DFT results

Cu_Al in alpha-alumina in R-3c (charge -1, spin 1/2, about C1 symmetry, nucleus: Al with 6 O at 1.84 to 2.00 Å, 2.77 Å from the atom with the most spin) was studied in DD-PBE0 on HSE06 geometries (remark: the isotropic part lacks core polarization), where its isotropic ²⁷Al hyperfine coupling a equals -2.49 MHz and its axial ²⁷Al hyperfine coupling b (A∥ = a + 2b) equals 0.84 MHz.